First-principles data

DFT (PBE) predicts that PdCoNi (P3m1) has a net magnetization of 0.92 μB per atom.
DFT (PBE) predicts that CdCa (Pm-3m) (in the SrCd lattice) has a mean nearest-neighbor separation of 3.526 angstrom and a ⟨dNN⟩ (Ca site, 8-fold coordination) of 3.526 angstrom.